Calculated properties

- Sc3Y2Ga2N7 in No. 160, with the lattice vectors of Sc3In2Ga2N7: HLE16 hole mass (harmonic mean over directions) 0.591 m_e
- TiSnNbS6 in No. 163: rev-vdW-DF2 volume 21 Å³ per atom
- C7H8O2Te in No. 2: rev-vdW-DF2 electron effective mass 2.24 electron masses
- MgZn2-type PuOs2, under +2.25% shear between [1-100] and [11-20]: GGA-PBEsol density of states within about 0.4 eV of the Fermi level 2.173 states/eV per atom, spin polarisation near the Fermi level 57.22 %, largest spin moment on one atom 4.509 μB, energy relative to the unstrained cell 1.213 meV/atom, shear stress 0.961 GPa
- Mn5Te4 in No. 87: r²SCAN magnetic moment 1.7 μB per atom
- Ti3NbFe in No. 12, at p = 4 GPa: OFR2 calculated band gap 0.0 eV
- Ga2AlB2N5 in No. 44: GGA-PBEsol median energy of the optical transitions 8.871 eV
- WMo3SSe7 in No. 156: GFN1-xTB (tight binding) (remark: doubtful: it relaxed to a cell whose proportions differ from the given one's by over 8%) volume 19 Å³ per atom
- SnMo2Se8 in No. 164: r2SCAN+D3(BJ) volume 28 Å³ per atom
- Ca6SO2F6 in P-31m: r2SCAN+D3(BJ)-ATM (remark: without LO-TO splitting) highest zone-center phonon 407 cm⁻¹
- Sc2TaNbO8 in No. 30, +2.4% equibiaxial strain in (001), other strain components zero: r²SCAN (remark: doubtful) electron effective mass 1.39 electron masses
- Ca3Sc3Ge2TaO14 in No. 150, with the lattice vectors of Ca3Sc3Si2TaO14: TM calculated band gap 4.3 eV
- Nb2C3 in Cmcm: r²SCAN volume 10 Å³ per atom
- PtCuGaAl in No. 216: GGA-PBEsol formation energy -0.5 eV per atom
- UH2O4 in Cmce, +3% biaxial strain in the (100) plane: GGA-PBEsol (remark: without LO-TO splitting) highest zone-center phonon 3331 cm⁻¹
- MnAu2Ag6 in No. 2, under uniaxial strain of -2% in the [100] direction: HSE magnetic moment 0.5 μB per atom
- InAlB2Sb4 in No. 121: HSE calculated smallest direct gap 0.215 eV
- ScGe3O6H3 in R3m: r²SCAN volume 14 Å³ per atom
- C2H8N2 in No. 14: DFT-LDA electron effective mass 0.67 electron masses
- Nb2MoO8 in No. 35, at p = 2.5 GPa: HSE calculated band gap 2.5 eV
- PtAl4Ga in No. 123: GGA-PBEsol formation energy -0.5 eV per atom
- V2MoSi2 in P4/mbm: HSE calculated band gap 0.0 eV
- AuCoS2 in R-3m: DFT-LDA (remark: without LO-TO splitting) highest zone-center phonon 451 cm⁻¹
- In2Al5P6As in R3m: GGA-PBEsol hole mass (harmonic mean over directions) 0.317 m_e, median energy of the optical transitions 4.389 eV
- V3GeO8 in Immm: r2SCAN-L density of states within about 0.4 eV of the Fermi level 0.343 states/eV per atom, spin polarisation near the Fermi level 98.73 %, largest spin moment on one atom 1.120 μB
- CrB-type VB in Cmcm, -4.5% uniaxial strain along [010]: GGA-PBEsol density of states within about 0.2 eV of the Fermi level 0.285 states/eV per atom, mean Fermi velocity 3.753 10⁵ m/s, energy relative to the unstrained cell 40.66 meV/atom, uniaxial stress, positive in tension -33.73 GPa
- InGa4AlP6 in No. 25: GGA-PBEsol volume 21 Å³ per atom
- FeTa2TeS5 in No. 8: HSE (remark: doubtful: it includes the strain energy of another functional's geometry) formation energy -0.8 eV per atom
- Co2CuIn4 in No. 12: r²SCAN density 8.353 g/cm³, mean distance to the nearest neighbour 2.637 Å, lattice constant a 10.97 Å, lattice constant b 3.099 Å, lattice constant c 7.496 Å, β of the conventional cell 91.27 °
- SnSe in No. 11, -3% axial strain along [100] at fixed cross-section: HSE electron effective mass 0.21 electron masses
- Rb2Na3Br5 in No. 12, under uniaxial strain of -0.5% in the [001] direction: r²SCAN lattice constant a 15.71 Å, lattice constant b 4.503 Å, lattice constant c 11.19 Å, density 3.272 g/cm³, mean distance to the nearest neighbour 2.997 Å, shortest distance from Na to its first shell of neighbours 2.840 Å
- Zr2Ti3Ge4 in No. 14, +2.4% biaxial strain parallel to (001): PET-OMat-S (machine-learned potential) energy relative to the unstrained cell 16.22 meV/atom, mean in-plane stress, positive in tension 6.013 GPa